Simulation summary

| Crystal | Space group | System | Functional | Result |
|---|---|---|---|---|
| MoNiPd | Pmmn, No. 59 | (110)-oriented surface, NSP calculation | r2SCAN meta-GGA | WF 4.90 eV |
| Co2AlGe2 | P-3m1, No. 164 | - | r2SCAN meta-GGA | net magnetic moment μ 0.00 μB per atom |